According to optB88-vdW, InAl3N2As2 [No. 8] has an electronic density of states near the Fermi level (within about 0.2 eV) of 0.111 states/eV per atom.
According to PBEsol, Ag2La3In intermetallic [No. 123] has an average volume per atom of 27.4 Å³/atom.
According to HSE06, VRu2Zn intermetallic [No. 123] (at 12 GPa) has an electronic density of states near the Fermi level (within about 0.2 eV) of 0.433 states/eV per atom and a ⟨v_F⟩ of 4.930 10⁵ m/s.
At the GAM level, V6WSn intermetallic [No. 200] (on the lattice of V6WGe) shows an electronic density of states near the Fermi level (within about 0.2 eV) of 0.805 states/eV per atom.
At the PBEsol level, AgInGa4S4Se4 [No. 111] shows a formation enthalpy of -0.55 eV per atom.
According to r2SCAN, Ca4NBiTe [Cmcm] has a lowest optical-branch frequency at the BZ center (negative for an imaginary mode) of 64.95 cm-1, an average κ_L at 300 K of 3.229 W/m·K and a directionally averaged lattice thermal conductivity at 300 K without isotope scattering of 3.251 W/m·K.
At the LDA level, Al2Te2BrI [No. 8] (remark: without LO-TO splitting) shows a highest optical phonon frequency at Γ of 429 cm-1.
At the r2SCAN level, Ti3ReNi2 intermetallic [No. 123] (-1.5% uniaxial strain along [100]) (remark: without LO-TO splitting) shows a highest optical phonon frequency at Γ of 306 cm-1.
According to PBEsol, HfZr2Ti3Nb3Ga3 [Cmm2] has an average volume per atom of 17.5 Å³/atom.
At the PET-OMAD-S (machine-learned potential) level, SrHg2Ge2 [I4/mmm] shows an average volume per atom of 24.1 Å³/atom.
According to r2SCAN, indium gallium oxide (In3GaO6) [No. 146] has a formation enthalpy of -1.87 eV per atom.
At the MN15-L level, RbLiSeO4 [F-43m] shows a calculated min. direct gap of 2.779 eV.
According to PET-OMat-S (machine-learned potential), Mg4PdIn [I422] has a K_0 of 52 GPa.
According to MS0, potassium thorium bromide (K2ThBr6) [No. 162] (+2% uniaxial strain along [11-20]) has a calculated min. direct gap of 4.492 eV.
According to Stillinger-Weber (force field), HgZnSSe [No. 186] has an average volume per atom of 24.0 Å³/atom.
At the PBEsol level, KN3 (potassium azide) [No. 166] shows a hole effective mass m_h* harmonically averaged over directions of 2.176 m_e, a modulus of rigidity (Hill average) of 4.41 GPa, a VRH-averaged elastic modulus E of 12.26 GPa, a C11 of 22.31 GPa and a C12 of 10.63 GPa.
At the Stillinger-Weber (force field) level, Cd4S2SeTe [No. 8] (remark: without LO-TO splitting) shows a highest optical phonon frequency at Γ of 361 cm-1.
At the r²SCAN+rVV10 level, SrGe2Cl6 [No. 12] shows a hole effective mass m_h* harmonically averaged over directions of 2.689 m_e.
At the BEEF-vdW level, Ga3B2As5 [No. 44] shows a formation enthalpy of -0.07 eV per atom.
According to GW (G0W0 from r²SCAN), rubidium zinc oxide (Rb2ZnO2) [No. 72] (on the lattice of K2ZnO2) has a calculated min. direct gap of 4.541 eV.
According to HSE12, Cd4SnGeO8 [No. 12] (+1% biaxial strain in the (010) plane) has an average volume per atom of 13.3 Å³/atom.
According to TPSS, CuAg intermetallic [No. 187] has an average volume per atom of 14.5 Å³/atom.
According to r2SCAN, Al4GeSnO10 [No. 38] has a calculated electronic band gap of 4.34 eV.
At the r²SCAN+D3(BJ)-ATM level, zinc cadmium iodide (ZnCdI4) [No. 17] shows an average high-frequency dielectric constant of 3.919 and a directionally averaged long-wavelength refractive index of 1.980.
According to PBEsol, hafnium niobium silicide (Hf2NbSi) [No. 123] has an electronic density of states near the Fermi level (within about 0.2 eV) of 0.729 states/eV per atom, a ⟨v_F⟩ of 3.606 10⁵ m/s, a modulus of rigidity (Hill average) of 54.51 GPa, a VRH-averaged elastic modulus E of 145.1 GPa, a C11 of 188.8 GPa and a C12 of 141.0 GPa.
At the HSE06 level, Cu2HgGeS3Se [No. 8] (remark: doubtful: it includes the strain energy of another functional's geometry) shows a formation enthalpy of -0.38 eV per atom.
At the PBEsol level, Co2AlSi2 [P-3m1] (+1.5% biaxial strain in the (10-10) plane, other dimensions held) shows an electronic density of states near the Fermi level (within about 0.2 eV) of 0.301 states/eV per atom, a strain energy E_s of 8.008 meV/atom and a mean in-plane stress σ_∥ (positive = tensile) of 6.822 GPa.
According to rMS-RPBEl, barium molybdenum bismuth oxide (BaMoBiO6) [No. 149] has an average volume per atom of 17.4 Å³/atom.
According to SevenNet-0 (machine-learned potential), lanthanum platinum arsenide (LaPtAs) [No. 194] has an average volume per atom of 22.9 Å³/atom.
At the r2SCAN level, BaNiSn3 intermetallic [No. 107] (+2% biaxial strain in the (001) plane, other dimensions held) (remark: without LO-TO splitting) shows a highest optical phonon frequency at Γ of 178 cm-1.
According to HSE06+D3(BJ), Te4Sb3AsBr4 [No. 8] has a formation enthalpy of -0.39 eV per atom.
At the r²SCAN+SOC level, Pd3Cu2In [P-6m2] shows an average volume per atom of 15.1 Å³/atom.